Computed values

amorphous InGaZnO4, O atom (bonded to 2 In and 1 Ga; 3.40 Å from the defect) at an O vacancy holding one H (charge +1; as H on metal; the missing O was bonded to 1 In and 2 Ga; nearest metals Ga at 1.9 Å, Ga at 2.1 Å, In at 2.3 Å, Zn at 2.8 Å and Zn at 3.1 Å) | HSE06 on r²SCAN geometries (remark: such values missed their lab check; a learned potential made the glass; includes a lasting rearrangement of the glass) | oxygen-17 quadrupolar coupling C_Q: 4.64 MHz
Ga-Zn-O in the amorphous phase (Ga:Zn at. ratio 1:1), O atom (bonded to 2 Ga and 1 Zn; 3.58 Å from the defect) at an O vacancy (charge 0; the missing O was bonded to 2 Ga and 1 Zn; nearest metals Ga at 1.4 Å, Zn at 1.8 Å, Ga at 2.1 Å, Ga at 3.3 Å and Zn at 3.3 Å) | LAK on r²SCAN geometries (remark: such values missed their lab check; a learned potential made the glass) | oxygen-17 quadrupolar coupling C_Q: 5.55 MHz
amorphous In-Ga oxide (In:Ga = 3:1), O atom (bonded to 3 In; 3.07 Å from the defect) (the higher in coupling of 2 such) at interstitial H (charge -1; as H on metal; nearest metals In at 1.9 Å, In at 2.0 Å, Ga at 3.0 Å, In at 3.1 Å and In at 3.4 Å) | HSE06 on r²SCAN geometries (remark: such values missed their lab check; a learned potential made the glass; usually not the lowest form at this charge; includes a lasting rearrangement of the glass) | oxygen-17 quadrupolar coupling C_Q: 5.72 MHz
amorphous In-Ga-Zn oxide (In:Ga:Zn = 2:2:1), O atom (bonded to 1 In, 1 Ga and 1 Zn; 3.74 Å from the defect) at interstitial H (charge -1; as a hydroxyl; nearest metals In at 2.6 Å, In at 2.6 Å, In at 2.8 Å, Zn at 3.1 Å and In at 3.2 Å) | DFT-r2SCAN (remark: such values missed their lab check; a learned potential made the glass; metals trap two of the electrons, and in HSE06 such forms are almost never as stable as charge +1; includes a lasting rearrangement of the glass) | oxygen-17 quadrupolar coupling C_Q: 5.27 MHz | quadrupole asymmetry parameter η: 0.70
amorphous In-Ga-Zn-O (In:Ga:Zn = 1:1:2), O atom (bonded to 1 In and 2 Ga; 2.79 Å from the defect) at an O vacancy (charge 0; the missing O was bonded to 1 In, 1 Ga and 2 Zn; nearest metals Ga at 1.7 Å, Zn at 1.7 Å, In at 1.8 Å, Zn at 2.3 Å and In at 3.4 Å) | LAK on r²SCAN geometries (remark: such values missed their lab check; a learned potential made the glass; the sign means little, as η is near 1) | oxygen-17 quadrupolar coupling C_Q: -4.57 MHz
amorphous In-Ga-Zn-O (In:Ga:Zn = 3:1:1), O atom (bonded to 2 In, 1 Ga and 1 Zn; 3.92 Å from the defect) at an O vacancy holding one H (charge -1; as H on metal; the missing O was bonded to 3 In; nearest metals In at 1.8 Å, In at 1.9 Å, In at 2.1 Å, Ga at 3.5 Å and In at 3.7 Å) | LAK on r²SCAN geometries (remark: such values missed their lab check; a learned potential made the glass; it may ionize in a larger cell; metals trap two of the electrons, and in HSE06 such forms are almost never as stable as charge +1; the sign means little, as η is near 1) | oxygen-17 quadrupolar coupling C_Q: 1.77 MHz
amorphous In-Zn oxide (In:Zn = 1:3), O atom (bonded to 3 In and 1 Zn; 3.41 Å from the defect) at interstitial H (charge -1; as H on metal; nearest metals Zn at 1.6 Å, Zn at 1.9 Å, In at 2.9 Å, Zn at 3.0 Å and Zn at 3.0 Å) | HSE06 on r²SCAN geometries (remark: such values missed their lab check; a learned potential made the glass; usually not the lowest form at this charge) | oxygen-17 quadrupolar coupling C_Q: 4.46 MHz
amorphous In-Ga-Zn-O (In:Ga:Zn = 2:1:1), O atom (bonded to 3 In and 1 Zn; 3.76 Å from the defect) at interstitial H (charge +1; as a hydroxyl; nearest metals Ga at 2.5 Å, In at 2.6 Å, In at 2.6 Å, Zn at 2.8 Å and In at 2.9 Å) | DFT-r2SCAN (remark: such values missed their lab check; a learned potential made the glass; the sign means little, as η is near 1) | oxygen-17 quadrupolar coupling C_Q: 1.59 MHz | quadrupole asymmetry parameter η: 0.98
amorphous In-Ga-Zn-O (In:Ga:Zn = 1:3:2), O atom (bonded to 3 Ga; 2.53 Å from the defect) at an O vacancy holding one H (charge -1; as H on metal; the missing O was bonded to 2 Ga and 1 Zn; nearest metals Zn at 1.9 Å, Ga at 2.0 Å, Ga at 2.7 Å, Ga at 3.2 Å and In at 3.4 Å) | HSE06 on r²SCAN geometries (remark: such values missed their lab check; a learned potential made the glass; metals trap two of the electrons, and in HSE06 such forms are almost never as stable as charge +1) | oxygen-17 quadrupolar coupling C_Q: 6.29 MHz
am-In2O3, O atom (bonded to 4 In at 2.08 to 2.54 Å), no defects, quench #2 | HSE06 on r²SCAN geometries (remark: such values missed their lab check; a learned potential made the glass) | oxygen-17 quadrupolar coupling C_Q: -2.74 MHz
amorphous In-Ga-Zn oxide (In:Ga:Zn = 1:3:6), O atom (bonded to 4 Zn; 3.78 Å from the defect) at interstitial H (charge +1; as a hydroxyl; nearest metals Zn at 2.4 Å, Zn at 2.5 Å, Zn at 2.7 Å, Ga at 2.9 Å and In at 2.9 Å) | HSE06 on r²SCAN geometries (remark: such values missed their lab check; a learned potential made the glass) | oxygen-17 quadrupolar coupling C_Q: 1.64 MHz
amorphous In-Ga-Zn oxide (In:Ga:Zn = 1:2:1), O atom (bonded to 2 Ga and 1 Zn; 2.96 Å from the defect) at an O vacancy holding one H (charge +1; as H on metal; the missing O was bonded to 3 Ga; nearest metals Ga at 1.9 Å, Ga at 2.3 Å, Ga at 2.3 Å, Zn at 2.5 Å and Ga at 3.4 Å) | DFT-r2SCAN (remark: such values missed their lab check; a learned potential made the glass) | oxygen-17 quadrupolar coupling C_Q: 2.45 MHz | quadrupole asymmetry parameter η: 0.59
amorphous In-Ga-Zn oxide (In:Ga:Zn = 5:1:6), O atom (bonded to 1 In, 1 Ga and 1 Zn; 3.81 Å from the defect) at interstitial H (charge -1; as a hydroxyl; nearest metals Zn at 2.4 Å, Zn at 2.5 Å, In at 2.7 Å, Zn at 2.9 Å and Zn at 3.3 Å) | LAK on r²SCAN geometries (remark: such values missed their lab check; a learned potential made the glass; it may ionize in a larger cell; metals trap two of the electrons, and in HSE06 such forms are almost never as stable as charge +1; the sign means little, as η is near 1) | oxygen-17 quadrupolar coupling C_Q: -3.16 MHz
am-Ga2O3, O atom (bonded to 3 Ga; 2.38 Å from the defect) at interstitial H (charge -1; as a hydroxyl; nearest metals Ga at 2.4 Å, Ga at 2.4 Å, Ga at 2.8 Å, Ga at 3.0 Å and Ga at 3.3 Å) | DFT-r2SCAN (remark: such values missed their lab check; a learned potential made the glass; metals trap two of the electrons, and in HSE06 such forms are almost never as stable as charge +1; includes a lasting rearrangement of the glass) | oxygen-17 quadrupolar coupling C_Q: 5.51 MHz | quadrupole asymmetry parameter η: 0.32
amorphous In-Ga oxide (In:Ga = 1:1), O atom (bonded to 1 In and 2 Ga at 1.82 to 2.06 Å), defect-free, quenched sample 4 | r²SCAN with semicore states (remark: such values missed their lab check; a learned potential made the glass) | oxygen-17 quadrupolar coupling C_Q: 6.06 MHz
In-Ga-O in the amorphous phase (In:Ga at. ratio 1:2), O atom (bonded to 2 In and 1 Ga; 3.46 Å from the defect) at an O vacancy (charge +2; the missing O was bonded to 4 In; nearest metals In at 2.0 Å, In at 2.2 Å, In at 2.5 Å, Ga at 3.2 Å and In at 3.5 Å) | HSE06 on r²SCAN geometries (remark: such values missed their lab check; a learned potential made the glass; includes a lasting rearrangement of the glass; the sign means little, as η is near 1) | oxygen-17 quadrupolar coupling C_Q: 6.44 MHz